compound  space group  method  result
Sc₃RhPt₂Ga₃  P6̄2m, No. 189  r²SCAN  minimum Rh–Ga interatomic distance 2.59 angstrom; minimum Pt–Ga interatomic distance 2.68 angstrom; minimum Sc–Pt interatomic distance 2.79 angstrom
Ti₆SnBi  Amm2, No. 38  r²SCAN  shortest Ti–Ti distance 2.69 angstrom; minimum Ti–Bi interatomic distance 2.87 angstrom; minimum Ti–Sn interatomic distance 2.87 angstrom
Mg₂Pd₃Au  Cmmm, No. 65  r²SCAN  minimum Mg–Pd interatomic distance 2.71 angstrom; minimum Pd–Au interatomic distance 2.77 angstrom
BiHgBr5  C2/c  r²SCAN+rVV10  minimum Hg–Br interatomic distance 2.56 angstrom; minimum Bi–Br interatomic distance 2.83 angstrom
Pa₃WN₇  C222₁, No. 20  r²SCAN  minimum W–N interatomic distance 1.87 angstrom; minimum Pa–N interatomic distance 2.22 angstrom
Hf7P4  C2/m  r²SCAN  minimum Hf–P interatomic distance 2.56 angstrom
Rh₂Pt₉Cu  P4/mmm, No. 123  r²SCAN  minimum Pt–Cu interatomic distance 2.73 angstrom; shortest Pt–Pt distance 2.73 angstrom; minimum Rh–Pt interatomic distance 2.74 angstrom
Cs₃K₂AuSb₂  R3̄m, No. 166  r²SCAN+rVV10  minimum Au–Sb interatomic distance 2.66 angstrom; minimum K–Sb interatomic distance 3.58 angstrom; minimum Cs–Au interatomic distance 3.66 angstrom; minimum Cs–K interatomic distance 3.83 angstrom
AuNp(PO₄)₂  P1̄, No. 2  r²SCAN+U  minimum P–O interatomic distance 1.50 angstrom; minimum Au–O interatomic distance 2.00 angstrom; minimum Np–O interatomic distance 2.14 angstrom
Ba₄AuZn₃  Pmm2, No. 25  r²SCAN  shortest Zn–Zn distance 2.56 angstrom; minimum Au–Zn interatomic distance 2.66 angstrom; minimum Ba–Zn interatomic distance 3.40 angstrom; minimum Ba–Au interatomic distance 3.42 angstrom
KNaMgTe2  I-4m2  r²SCAN+rVV10  minimum Mg–Te interatomic distance 2.91 angstrom; minimum Na–Te interatomic distance 2.91 angstrom; minimum K–Te interatomic distance 3.90 angstrom
Sc3Pd4In  R-3m  r²SCAN  minimum Sc–Pd interatomic distance 2.73 angstrom; minimum Pd–In interatomic distance 2.88 angstrom
Bi₂AuNpO₈  P1̄, No. 2  r²SCAN  minimum Np–O interatomic distance 1.86 angstrom; minimum Au–O interatomic distance 2.00 angstrom; minimum Bi–O interatomic distance 2.17 angstrom
BaMg₅Al₂  Immm, No. 71  r²SCAN  minimum Mg–Al interatomic distance 2.78 angstrom; minimum Ba–Al interatomic distance 3.56 angstrom
Hf₂Co₂Zn  Immm, No. 71  r²SCAN  shortest Co–Co distance 2.22 angstrom; minimum Co–Zn interatomic distance 2.50 angstrom; minimum Hf–Co interatomic distance 2.60 angstrom
NaCl-type barium polonide  -  r²SCAN+rVV10  minimum Ba–Po interatomic distance 3.57 angstrom